First-principles data

At the PBE+D3 level, a neutral V$_{\mathrm{O}}$ center (next to 1 Ge and 2 Si) in Ge1 O4 Si1 (space group P2$_{1}$/c) (36-site supercell, all Δμ = 0 relative to the elemental phases) (remark: doubtful: it includes the strain energy of another functional's geometry) shows a formation energy of 4.9 eV.